We ran PBEsol at r2SCAN's lattice on a fluorine atom occupying a carbon lattice site adjacent to a carbon-on-silicon antisite in 4H-SiC [P63mc] (4H polytype, charge state +2, point group Cs) and found that its interatomic distance d_C–C from the defect C, averaged over 3 adjacent C atoms is 1.545 Å and its ⟨d(F–Si)⟩ over 2 Si neighbors of the defect F is 1.954 Å.